Computed values

With OFR2, we obtain for Cl6CsKNaU (space group F-43m) (remark: doubtful) a hole mass (harmonic mean over directions) of 9.128 m_e.